First-principles data

When a self-trapped hole in Cd1 Cs1 Er1 Te3 [Cmcm, orthorhombic] is calculated with r2SCAN+rVV10 (remark: no self-trapped carrier was found), the E_trap is 0.00 eV.
When a self-trapped hole in delafossite YCuO2 [R-3m, rhombohedral] is calculated with r²SCAN, the E_trap is 0.17 eV, the height of the level above the top of the valence band is 0.60 eV, the lattice distortion energy is 0.43 eV and the hopping barrier is 0.03 eV.
We ran r²SCAN on a self-trapped electron in Ba2 O6 Sr1 Te1 [R-3, rhombohedral] and found that its E_trap is 0.79 eV, its level depth from the CBM (E_CBM − E) is 2.34 eV and its lattice distortion energy is 1.55 eV.
When a self-trapped electron in In2 S3 [I4_1/amd, tetragonal] is calculated with r²SCAN (remark: no self-trapped carrier was found), the E_trap is 0.00 eV.
We ran r2SCAN+rVV10 on a self-trapped electron in Ga2 Te3 [Cc, monoclinic] (remark: no self-trapped carrier was found) and found that its E_trap is 0.00 eV.
We ran r2SCAN+rVV10 on a self-trapped electron in C2H10As2N2O4 [C2/c, monoclinic] and found that its E_trap is 0.91 eV, its level depth from the CBM (E_CBM − E) is 2.86 eV and its lattice distortion energy is 1.95 eV.
We ran r²SCAN on a self-trapped hole in SnS2 [Fd-3m] and found that its E_trap is 0.11 eV, its height of the level above the top of the valence band is 0.93 eV and its lattice distortion energy is 0.82 eV.
When a self-trapped hole in Ca4As3 [Pbam] is calculated with r2SCAN+rVV10, the E_trap is 0.06 eV, the height of the level above the top of the valence band is 0.49 eV and the lattice distortion energy is 0.43 eV.
When a self-trapped hole in Cd7 Mg1 O8 [P3m1, trigonal] is calculated with r²SCAN (remark: no self-trapped carrier was found), the E_trap is 0.00 eV.
When a self-trapped electron in F5 K1 Li1 Y1 [P2_1/c, monoclinic] is calculated with r²SCAN, the E_trap is 0.84 eV, the level depth from the CBM (E_CBM − E) is 2.54 eV and the lattice distortion energy is 1.70 eV.
When a self-trapped hole in BaRh2Si9 [C2/c] is calculated with r²SCAN (remark: no self-trapped carrier was found), the E_trap is 0.00 eV.
We ran r²SCAN on a self-trapped hole in Cd1 O6 Rb2 Se2 [R-3m, rhombohedral] and found that its E_trap is 0.88 eV, its height of the level above the top of the valence band is 2.05 eV, its lattice distortion energy is 1.17 eV and its hopping barrier is 0.37 eV.
We ran r2SCAN+rVV10 on a self-trapped electron in SrCa2BiN [P4/mmm] (remark: no self-trapped carrier was found) and found that its E_trap is 0.00 eV.
When a self-trapped electron in N3 W1 Y1 [C2/c, monoclinic] is calculated with r²SCAN (remark: no self-trapped carrier was found), the E_trap is 0.00 eV.
We ran r²SCAN on a self-trapped electron in Ga1 In1 O6 Zn3 [R3m, rhombohedral] (remark: no self-trapped carrier was found) and found that its E_trap is 0.00 eV.
When a self-trapped hole in Al1 Cu1 Ge1 S4 [I-4, tetragonal] is calculated with r²SCAN, the E_trap is 0.07 eV, the height of the level above the top of the valence band is 0.21 eV and the lattice distortion energy is 0.14 eV.
When a self-trapped electron in Ba1 C2 Mg1 O6 [R-3, rhombohedral] is calculated with r²SCAN, the E_trap is 1.62 eV, the level depth from the CBM (E_CBM − E) is 4.30 eV, the lattice distortion energy is 2.68 eV and the hopping barrier is 1.05 eV.
We ran r²SCAN on a self-trapped electron in Al5 As3 S3 [Pmm2, orthorhombic] (remark: no self-trapped carrier was found) and found that its E_trap is 0.00 eV.
We ran r²SCAN on a self-trapped electron in Na1 Nd1 O4 Ti1 [P4/nmm, tetragonal] (remark: The perfect crystal gains by a distortion that a defect or a carrier set off in another calculation, so it is probably unstable at 0 K, and these numbers are for the undistorted form) and found that its E_trap is 0.10 eV, its level depth from the CBM (E_CBM − E) is 0.73 eV and its lattice distortion energy is 0.63 eV.
When a self-trapped electron in YSc2N3 [P-3m1] is calculated with r²SCAN (remark: no self-trapped carrier was found), the E_trap is 0.00 eV.
We ran r2SCAN+rVV10 on a self-trapped hole in Ca5Al2Sb6 [Pbam] (remark: no self-trapped carrier was found) and found that its E_trap is 0.00 eV.
When a self-trapped electron in La5 Li5 N12 Si4 [P-4b2, tetragonal] is calculated with r²SCAN (remark: no self-trapped carrier was found), the E_trap is 0.00 eV.
When a self-trapped electron in ScO2 [C2/m] is calculated with r²SCAN, the E_trap is 2.11 eV, the level depth from the CBM (E_CBM − E) is 3.75 eV, the lattice distortion energy is 1.64 eV and the hopping barrier is 0.90 eV.
We ran r²SCAN on a self-trapped hole in Mg6SnO8 [Fm-3m] (remark: The perfect crystal gains by a distortion that a defect or a carrier set off in another calculation, so it is probably unstable at 0 K, and these numbers are for the undistorted form) and found that its E_trap is 0.51 eV, its height of the level above the top of the valence band is 1.69 eV and its lattice distortion energy is 1.18 eV.
We ran r²SCAN on a self-trapped electron in pirquitasite (Ag2ZnSnS4) [I-4, tetragonal] (remark: no self-trapped carrier was found) and found that its E_trap is 0.00 eV.
We ran r²SCAN on a self-trapped hole in Ba1 F6 Pb1 [R-3, rhombohedral] and found that its E_trap is 1.52 eV, its height of the level above the top of the valence band is 4.11 eV and its lattice distortion energy is 2.59 eV.
When a self-trapped hole in AuAlTe2 [P42/m] is calculated with r2SCAN+rVV10 (remark: no self-trapped carrier was found), the E_trap is 0.00 eV.
When a self-trapped hole in Al6 Ge5 [R-3c, rhombohedral] is calculated with r²SCAN (remark: no self-trapped carrier was found), the E_trap is 0.00 eV.
When a self-trapped electron in B3 Ho1 Li6 O9 [P2_1/c, monoclinic] is calculated with r²SCAN, the E_trap is 0.85 eV, the level depth from the CBM (E_CBM − E) is 3.50 eV, the lattice distortion energy is 2.65 eV and the hopping barrier is 0.85 eV.
We ran r2SCAN+rVV10 on a self-trapped electron in Mg2HgCdSe4 [I-42m] (remark: no self-trapped carrier was found) and found that its E_trap is 0.00 eV.
When a self-trapped hole in Cu1 Se3 Th1 Tl1 [Cmcm, orthorhombic] is calculated with r2SCAN+rVV10 (remark: no self-trapped carrier was found), the E_trap is 0.00 eV.
We ran r2SCAN+rVV10 on a self-trapped electron in SrCa3Te4 [Cmmm] (remark: no self-trapped carrier was found) and found that its E_trap is 0.00 eV.